First-principles data

crystal & case & theory & remark & ¹⁷O quadrupolar coupling constant C_Q [MHz] \\
\hline
amorphous InGaZnO$_{4}$ generated with a cooling rate of 270 K/ps & O atom (bonded to 2 Ga and 2 Zn; 3.70 Å from the defect) at an O vacancy holding one H (charge +1; as H on metal; the missing O was bonded to 2 In, 1 Ga and 1 Zn; nearest metals Ga at 1.8 Å, Zn at 2.2 Å, In at 2.6 Å, In at 2.8 Å and Ga at 3.3 Å) & LAK on r2SCAN geometries & such values missed their lab check; a learned potential made the glass & 2.48 \\